Simulation summary

VASP (PBE, half hole) gives a surface with H-Si-S-Si-Br dimer units at a strain of +2% a shift in 2p binding energy of the Si atom on the right of 1.18 eV.
VASP (PBE, half hole) predicts that the F-Si(O)-Si-Br surface dimer has a shift in 2p binding energy of the Si atom on the right of 0.54 eV.
VASP (PBE, half hole) gives Br–Si(O)–Si–Br dimers at +1% strain a shift in 2p binding energy of the Si atom on the right of 0.55 eV.
Quantum ESPRESSO (PBE, equivalent core) gives a +0.5% strained surface of H–Si–CH2–Si–CH3 dimers a shift in 2p binding energy of the Si atom on the right of 0.70 eV.
Quantum ESPRESSO (PBE, equivalent core) gives the H2P–Si–Si–F surface dimer a shift in 2p binding energy of the Si atom on the right of 1.08 eV.
VASP (PBE, initial state) predicts that the HO–Si(NH)–O–Si–F surface dimer under +0.5% strain has a shift in 2p binding energy of the Si atom on the right of 1.09 eV.
VASP (PBE, initial state) gives the H3CO–Si(μ-NH)Si–H surface dimer (strain ε = +2%) a shift in 2p binding energy of the Si atom on the right of 0.21 eV.
r²SCAN ΔSCF with a full core hole gives a surface with F–Si(NH)–NH–Si–F dimers under +0.5% applied strain a shift in 2p binding energy of the Si atom on the right of 1.68 eV.